We ran LDA on a nanosheet of cadmium chloride (CdCl2) (R-3m) (4 layers) and found that its electron effective mass m* is 0.36 m_e. When Sn3Ge2SiN8 (Pm) is calculated with SevenNet-0 (machine-learned potential), the ΔHf is -0.04 eV/atom.